Simulation summary

Within PBE+D3(BJ), a neutral Ga vacancy defect (v$_{\mathrm{Ga}}$) (site 4 of 7) in ordered In$_{0.125}$Ga$_{0.875}$Se in P3m1, No. 156 (48-atom supercell) (remark: doubtful) is found to have a net magnetic moment of the simulation cell (spin only) of 0.141 μ_B and a maximum spin magnetic moment on a single atom of 0.006 μ_B.
A neutral Ga vacancy defect (v$_{\mathrm{Ga}}$) in CdGa$_{2}$O$_{4}$ spinel (28-atom supercell) was studied in LDA, where its net magnetic moment of the simulation cell (spin only) equals 3 μ_B and its maximum spin magnetic moment on a single atom equals 0.406 μ_B.
A two-dimensional structure of Pb$_{3}$Si$_{2}$C$_{3}$ in P3m1, No. 156 (1 layer thick) was studied in r²SCAN (remark: doubtful), where its work function equals 4.02 eV.
A neutral Mo-on-Te antisite (next to 3 Mo) in TaMoTe4 in P-6m2 (24-atom cell) was studied in rev-vdW-DF2, where its DOS near E$_{F}$ (about ±0.4 eV) equals 0.628 states/eV per atom.